DFT results

r2SCAN+rVV10 predicts that PbMgCdO4 (Imma) has a bulk modulus of 129 GPa.

vdW-DF3-opt2 gives rhombohedral Ca3Cu2Pb2P4 (#166) a Wulff-shape surface energy Σγ_hkl A_hkl/ΣA_hkl of 0.39 J m⁻², a Wulff area ratio A_{hkl}/A_total for the dominant form of 71 %, a flatness of the Wulff polyhedron of 4.72, an elongation of the equilibrium morphology of 1, an equilibrium morphology sphericity of 0.61 and an E_f of a 5 nm nanoparticle of -0.644 eV/atom.

HSE gives tetragonal InSn2I5 (#140) a calculated minimum direct band gap of 2.01 eV and a bandgap calculated with spin–orbit coupling (SOC) of 1.72 eV.

r²SCAN predicts that monoclinic Li2CuCo2O6 (#12) has an E_form of -1.39 eV/atom.

a fit to the RPA's screening (on r2SCAN's bands) gives Cs2Te2 (Pbam) a screening parameter of 1.11 Å⁻¹.

r²SCAN predicts that hexagonal Hf3CdC2 (#194) has an atomic volume of 15.9 Å^3/atom.

r²SCAN gives the (10-11) face of α-rhombohedral boron an E_surf of 2.49 J m⁻².

r²SCAN gives the (110) face of tetragonal ordered Cd0.5Zn0.5S (#122) an E_surf of 0.50 J m⁻².